Computed values

Compound, Space group, Method, Energy of mixing from In3Ga2SbAs4 and In3Al2SbAs4 in the Cm structure [meV/atom]
In3AlGaSbAs4, "Cm, no. 8", DFT-r2SCAN, -3.115